Calculated properties

Al4CuIr (I422, tetragonal) / PET-OMAD-S (machine-learned potential) / bulk modulus B 125 GPa
SrAuIn2Ge (I4mm, tetragonal) / PET-OMat-S (machine-learned potential) / bulk modulus B 52 GPa
Hf2CrPd (Fm-3m, cubic) / vdW-DF-cx / DOS near E_F (about ±0.2 eV) 0.724 states/eV per atom / average electron speed at the Fermi level 2.589 10⁵ m/s
KTlBa2Br6 (R3, rhombohedral) / r²SCAN / wavenumber of the lowest-lying optical phonon at the Brillouin zone centre (negative if imaginary) 33.42 cm^-1 / average high-frequency dielectric constant 2.833 / static refractive index n(0) averaged over directions 1.683 / double refraction (n_e − n_o) -0.021